Simulation summary

Within r²SCAN+rVV10 with HSE06 band edges, antisite indium on the antimony sublattice in Ba2InSbSe5 (space group Cmc2_1, #36) (remark: further charges may be stable; By its imaginary polar vibration the perfect crystal would distort at 0 K, and these numbers are for the undistorted form) is found to have a ZPL position for hole capture by a center of charge -2 of 1.29 eV, a relaxation energy for hole capture in charge state -2 of 0.59 eV, a mean phonon energy of the q → q + 1 hole-capture transition with q = -2 of 15 meV, a S (Huang–Rhys, lower bound) for h⁺ capture at q = -2 of 39.8, a classical nonradiative hole-trapping barrier (defect charge -2 before capture) of 0.20 eV and a peak emission energy E_em for hole capture at charge -2 (if radiative) of 0.70 eV.
Within r²SCAN+rVV10 with HSE06 band edges, fluorine on the sulfur site in rhombohedral boron monosulfide is found to have a zero-phonon line for electron capture in charge state +1 of 1.95 eV, a Franck–Condon shift for electron capture at charge +1 of 0.21 eV, a mean phonon energy ħω for electron capture at q = +1 of 60 meV, a lower bound on the Huang–Rhys factor S for electron capture in charge state +1 of 3.5, a classical NMP barrier (e⁻ capture, initial charge state +1) of 3.70 eV and a peak emission energy E_em for electron capture at charge +1 (if radiative) of 1.75 eV.